First-principles data

With r2SCAN+rVV10, we obtain for Cd substituting for In (Cd_In) in ZnInNO in Pmc21 (1/8 substitution) (remark: doubtful: the moment doesn't fit the electron count, so bands are partly filled on this k-mesh) a calculated E_LUMO − E_HOMO of 0.000 eV.
With WC, we obtain for neutral Bi on the Ga site (Bi_Ga) in ZnGaBi in F-43m (24-atom simulation cell) a calculated E_LUMO − E_HOMO of 0.000 eV.
Calculations on Ti substituting for Sn (Ti_Sn) in Cu2HgSnTe4 in I-42m (1/4 substitution) with r2SCAN+D3(BJ)-ATM yield a calculated E_LUMO − E_HOMO of 0.166 eV.
Calculations on HgPbO3 in R-3 with DFT-HSE06 yield a calculated E_LUMO − E_HOMO of 0.087 eV.